When a hafnium-on-lanthanum substitution in LiLaOS in P4/nmm, no. 129 (25% Hf) is calculated with GGA-PBE, the theoretical largest Eg near the Fermi energy is 2.398 eV and the theoretical energy gap between occupied and unoccupied states is 0.000 eV. We ran r²SCAN on a lanthanum-on-magnesium substitution in ordered Mg0.25Cd0.5Zn0.25O in P3m1, no. 156 (1 in 4) and found that its theoretical largest Eg near the Fermi energy is 0.681 eV and its theoretical energy gap between occupied and unoccupied states is 0.000 eV.